First-principles data

crystal & system & method & remark & result \\
\hline
trimethyl(pyrrolidino)silane adsorbed on amorphous SiO2 with 4.1 Si-CH3 per nm² & coverage 0.69 per nm², intact & RPBE-D3//r2SCAN+rVV10 & not checked against measurements; one small patch, and a learned potential made the glass & E_slab+ads − E_slab − E_ads,free -0.71 eV \\
ZrCl4 adsorbed on bare Si0.5Ge0.5(100), with buckled dimers (p(2×2)) & coverage 0.82 per nm², intact & r2SCAN+rVV10 & this method missed its lab check; one random arrangement of the alloy & E_slab+ads − E_slab − E_ads,free -1.61 eV \\
CO2 on fluorinated m-HfO2(-111), surface F density 18.3 × 10¹⁴ cm⁻² & molecular adsorption, coverage 0.76 nm⁻² & ωB97M-V//r2SCAN+rVV10 & not checked against measurements; the surface is metastable, as it has a lower form & E_slab+ads − E_slab − E_ads,free -0.39 eV \\
H2Se on Ru(0001)-(1×1)-H with H in fcc hollow sites & molecular adsorption, coverage 0.99 nm⁻² & vdW-DF2 & not checked against measurements & E_slab+ads − E_slab − E_ads,free -0.20 eV \\
NH2/r-TiO2(110) (clean) & molecular adsorption, coverage 0.87 nm⁻² & ωB97M-V//r2SCAN+rVV10 & not checked against measurements; depends on the slab's thickness & E_slab+ads − E_slab − E_ads,free -1.23 eV \\
Co(CO)3(NO) adsorbed on hydroxylated α-Al2O3(0001), with 15.3 bridging OH per nm² & coverage 0.73 per nm², intact & HSE06-D3//r2SCAN+rVV10 & not checked against measurements & E_slab+ads − E_slab − E_ads,free -0.56 eV \\
NO on an otherwise clean Pt(111) surface & molecular adsorption, coverage 0.94 nm⁻² & rev-vdW-DF2 & the same calculation in r2SCAN+rVV10 missed its lab check & E_slab+ads − E_slab − E_ads,free -2.02 eV \\
TaI3 on N-terminated ε-TaN(10-11) & - & rev-vdW-DF2 & this method missed its lab check; some starts fell apart, so it may be short-lived & chemisorption or physisorption energy (negative if bound) -6.78 eV; reaction energy of formation from solid tantalum, gaseous HI and gaseous H2 -6.36 eV \\
hexafluoroacetylacetone (enol) adsorbed on diamond(100)-(2×1), with one H on each dimer atom & molecular adsorption, coverage 0.99 nm⁻² & ωB97M-V//r2SCAN+rVV10 & not checked against measurements & E_slab+ads − E_slab − E_ads,free -0.62 eV \\
SiMe3(NEt2) adsorbed on β-Si3N4(0001) with 6.0 F and 6.0 NH per nm² & molecular adsorption, coverage 0.67 nm⁻² & ωB97M-V//r2SCAN+rVV10 & not checked against measurements & E_slab+ads − E_slab − E_ads,free -0.65 eV \\
RuCp2 adsorbed on bare β-Mo2N(001) & molecular adsorption, coverage 0.69 nm⁻² & rev-vdW-DF2 & the same calculation in r2SCAN+rVV10 missed its lab check; partly dissociated, with a bond stretched by over 18%; the surface is metastable, as it has a lower form; a bond of the surface opens & E_slab+ads − E_slab − E_ads,free -2.07 eV \\
SiH2Cl2 adsorbed on bare hexagonal La2O3(0001) & coverage 0.83 per nm², intact & r2SCAN+rVV10 & not checked against measurements; at best metastable, as a reacted form is lower in r2SCAN+rVV10 & E_slab+ads − E_slab − E_ads,free -1.34 eV \\
SiH3Cl/NiSi(111) with mixed Ni/Si termination & - & RPBE//rev-vdW-DF2 & the same calculation in rev-vdW-DF2 missed its lab check & chemisorption or physisorption energy (negative if bound) 0.18 eV; formation energy relative to SiH4(g), HCl(g) and H2(g) -0.50 eV \\
Cl adatom on clean GaSb(110) & adsorbate density 0.63 nm^-2 & RPBE-D3//r2SCAN+rVV10 & the same calculation in r2SCAN+rVV10 missed its lab check; a self-trapped state could be lower; the gap nearly closes, so it's sensitive to the cell and method & E_slab+ads − E_slab − E_ads,free -2.91 eV; E_ad referenced to 0.5 Cl2 -1.61 eV \\
1,3-dimethylimidazol-2-ylidene adsorbed on Si(100)-(2×1), with one H on each dimer atom & coverage 0.85 per nm², intact & r2SCAN+rVV10 & not checked against measurements & E_slab+ads − E_slab − E_ads,free -0.42 eV \\
BH3 adsorbate on W(110) & - & RPBE//rev-vdW-DF2 & the same calculation in rev-vdW-DF2 missed its lab check & chemisorption or physisorption energy (negative if bound) -2.64 eV \\